Simulation summary

Compound; Functional; Remark; Result
melt-quenched amorphous Ge23Se77; r2SCAN with HSE06's shift; a learned potential made the glass; RI at 1550 nm 2.490
melt-quenched amorphous 49.7HfO2–19.1La2O3–22.9TiO2–8.3Sc2O3 (mol%); DFT (r2SCAN); a learned potential made the glass; static relative permittivity εr 21.1
melt-quenched amorphous 72ZnO–20.4SnO2–7.5Ga2O3 (mol%); r2SCAN with HSE06's shift; a learned potential made the glass; RI at 633 nm 2.040
amorphous Sb25Ge11Te37Se27; DFT (r2SCAN); a learned potential made the glass; static relative permittivity εr 33.6
amorphous Si78Zr22 oxide; r2SCAN with HSE06's shift; a learned potential made the glass; "theoretical Tauc optical gap 5.81 eV; RI at 633 nm 1.600"
melt-quenched amorphous Si0.71Mg0.24Y0.05O0.645N0.727; r2SCAN+rVV10; a learned potential made the glass; "material density 3.008 g/cm^3; Young's modulus E 161 GPa; ⟨CN_cation⟩ 4.29; mean bond length ⟨d⟩ 1.848 Å; formation energy -1.98 eV atom⁻¹"
melt-quenched amorphous 78SiO2–22Al2O3 (mol%); r2SCAN with HSE06's shift; a learned potential made the glass; "theoretical Tauc optical gap 6.50 eV; RI at 633 nm 1.515"
melt-quenched amorphous 51.9HfO2–25.2Al2O3–23Ta2O5 (mol%); DFT (r2SCAN); a learned potential made the glass; static relative permittivity εr 15.2
melt-quenched amorphous 38.8Al2O3–45HfO2–16.3Sc2O3 (mol%); DFT (r2SCAN); a learned potential made the glass; static relative permittivity εr 13.6
melt-quenched amorphous 78.9SiO2–14.3La2O3–6.9ZnO (mol%); r2SCAN with HSE06's shift; a learned potential made the glass; RI at 633 nm 1.653
amorphous In63Sn31Ga6 oxide; r2SCAN+rVV10; a learned potential made the glass; "material density 6.767 g/cm^3; Young's modulus E 119 GPa; ⟨CN_cation⟩ 5.69; mean bond length ⟨d⟩ 2.118 Å; formation energy -1.80 eV atom⁻¹"
melt-quenched amorphous 70.7HfO2–22Al2O3–7.3TiO2 (mol%); r2SCAN+rVV10; a learned potential made the glass; "material density 7.299 g/cm^3; Young's modulus E 148 GPa; ⟨CN_cation⟩ 5.70; mean bond length ⟨d⟩ 2.012 Å; formation energy -3.53 eV atom⁻¹"